Computed values

## triclinic Al4H4SSe3 (space group P1)
r2SCAN meta-GGA results
remark: doubtful
directional harmonic mean hole mass ⟨1/mh*⟩⁻¹: 2.489 m₀

## Cu2ZnAl2Se5 (space group Cm)
optPBE-vdW results
directional harmonic mean hole mass ⟨1/mh*⟩⁻¹: 0.669 m₀

## Ga3Al3P4As2 (space group Pmm2)
r2SCAN meta-GGA results
directional harmonic mean hole mass ⟨1/mh*⟩⁻¹: 0.327 m₀

## Na2TeBr4I2 (space group I4/m)
DFT (PBEsol) results
remark: doubtful
directional harmonic mean hole mass ⟨1/mh*⟩⁻¹: 0.204 m₀

## monoclinic Au2GeS2Se2Sr (space group C2)
DFT (PBEsol) results
directional harmonic mean hole mass ⟨1/mh*⟩⁻¹: 0.456 m₀

## Ca3Sn2O7 (space group Cmmm)
r²SCAN+rVV10 results
directional harmonic mean hole mass ⟨1/mh*⟩⁻¹: 1.104 m₀

## ZnIn3AsTe4 (space group P1)
DFT (PBEsol) results
directional harmonic mean hole mass ⟨1/mh*⟩⁻¹: 0.155 m₀

## tetragonal Bi2BrO4Sc (space group P4/mmm)
LAK results
directional harmonic mean hole mass ⟨1/mh*⟩⁻¹: 0.844 m₀

## triclinic B3RbS5 (space group P1)
DFT (PBEsol) results
remark: doubtful
directional harmonic mean hole mass ⟨1/mh*⟩⁻¹: 2.442 m₀

## Be2CdZn3Te6 (space group P3m1)
r2SCAN meta-GGA results
directional harmonic mean hole mass ⟨1/mh*⟩⁻¹: 0.382 m₀

## hexagonal At3CaCs (space group P63/mmc)
r2SCAN meta-GGA results
directional harmonic mean hole mass ⟨1/mh*⟩⁻¹: 0.891 m₀

## monoclinic BiBr4HgSnTl (space group Cm)
r2SCAN meta-GGA results
remark: doubtful
directional harmonic mean hole mass ⟨1/mh*⟩⁻¹: 0.389 m₀

## beta-CN2Sr, pressurized to 8 GPa
rev-vdW-DF2 results
directional harmonic mean hole mass ⟨1/mh*⟩⁻¹: 0.767 m₀

## tetragonal AgAlO4Si (space group I-4)
SG4 results
remark: doubtful
directional harmonic mean hole mass ⟨1/mh*⟩⁻¹: 2.894 m₀

## MgZn4Se4Te (space group Imm2)
DFT (PBEsol) results
directional harmonic mean hole mass ⟨1/mh*⟩⁻¹: 0.278 m₀
polycrystalline shear modulus in the Voigt-Reuss-Hill approximation: 23.88 GPa
VRH Young's modulus: 62.95 GPa
Voigt-Reuss-Hill Poisson ratio ν_VRH: 0.318
longitudinal sound velocity vl (polycrystalline): 4.228 km s⁻¹

## tetragonal LaO8Si2Ta (space group I-4m2)
SG4 results
directional harmonic mean hole mass ⟨1/mh*⟩⁻¹: 1.240 m₀

## rhombohedral BrCl3I2Pb3 (space group R3)
mTASK results
directional harmonic mean hole mass ⟨1/mh*⟩⁻¹: 1.156 m₀

## orthorhombic Ag2S2Se2SiZn (space group Fmm2)
SCAN results
directional harmonic mean hole mass ⟨1/mh*⟩⁻¹: 0.733 m₀

## CsScGeBr3Cl3 (space group P1)
r2SCAN meta-GGA results
remark: doubtful
directional harmonic mean hole mass ⟨1/mh*⟩⁻¹: 5.816 m₀

## tetragonal InN4Sc2Y (space group P-42m)
DFT (PBEsol) results
directional harmonic mean hole mass ⟨1/mh*⟩⁻¹: 2.615 m₀
polycrystalline shear modulus in the Voigt-Reuss-Hill approximation: 38.27 GPa
VRH Young's modulus: 104.9 GPa
frequency of the highest optical mode at Γ in the computed cell: 601.4 1/cm
YSc3N4–YIn3N4 mixing energy (P-43m endmembers as reference): -0.049 meV per atom
Voigt-Reuss-Hill Poisson ratio ν_VRH: 0.371

## tetragonal CsKO (space group P4/nmm)
r2SCAN meta-GGA results
remark: doubtful: two programs disagree under PBEsol
directional harmonic mean hole mass ⟨1/mh*⟩⁻¹: 4.021 m₀

## MgZn3S2Te2 (space group Amm2)
mBJ results
remark: doubtful
directional harmonic mean hole mass ⟨1/mh*⟩⁻¹: 0.433 m₀

## CsCdTlF4 (space group I4mm)
r²SCAN+D3(BJ) results
directional harmonic mean hole mass ⟨1/mh*⟩⁻¹: 1.954 m₀

## tetragonal AsGaO4 (space group I-4)
TASK results
directional harmonic mean hole mass ⟨1/mh*⟩⁻¹: 3.674 m₀

## rhombohedral Ca2OS (space group R-3m)
MS1 results
directional harmonic mean hole mass ⟨1/mh*⟩⁻¹: 0.662 m₀

## monoclinic K4O3Pd2S3 (space group Cm)
r²SCAN+rVV10 results
remark: doubtful
directional harmonic mean hole mass ⟨1/mh*⟩⁻¹: 2.783 m₀

## orthorhombic Al2BaS2Se2 (space group Cccm)
DFT (PBEsol) results
directional harmonic mean hole mass ⟨1/mh*⟩⁻¹: 0.673 m₀
polycrystalline shear modulus in the Voigt-Reuss-Hill approximation: 19.29 GPa
VRH Young's modulus: 48.62 GPa
Voigt-Reuss-Hill Poisson ratio ν_VRH: 0.260
longitudinal sound velocity vl (polycrystalline): 4.010 km s⁻¹
shear sound speed (polycrystalline): 2.283 km s⁻¹

## LiCaP (space group P4/nmm)
DFT (PBEsol) results
remark: doubtful
directional harmonic mean hole mass ⟨1/mh*⟩⁻¹: 0.396 m₀

## LaSbO4 (space group Cmmm)
DFT (PBEsol) results
directional harmonic mean hole mass ⟨1/mh*⟩⁻¹: 1.048 m₀
polycrystalline shear modulus in the Voigt-Reuss-Hill approximation: 54.37 GPa
VRH Young's modulus: 145.4 GPa
Voigt-Reuss-Hill Poisson ratio ν_VRH: 0.337
longitudinal sound velocity vl (polycrystalline): 6.039 km s⁻¹

## monoclinic Cd3S3TeZn (space group Pm)
DFT-LDA results
directional harmonic mean hole mass ⟨1/mh*⟩⁻¹: 0.232 m₀
polycrystalline shear modulus in the Voigt-Reuss-Hill approximation: 19.67 GPa
VRH Young's modulus: 53.38 GPa
Voigt-Reuss-Hill Poisson ratio ν_VRH: 0.357
longitudinal sound velocity vl (polycrystalline): 4.121 km s⁻¹

## orthorhombic Cu2GeS3 (space group Cmc21)
vdW-DF results
remark: doubtful
directional harmonic mean hole mass ⟨1/mh*⟩⁻¹: 0.367 m₀

## W3MoO8 (space group Pmm2)
HLE17 results
directional harmonic mean hole mass ⟨1/mh*⟩⁻¹: 0.565 m₀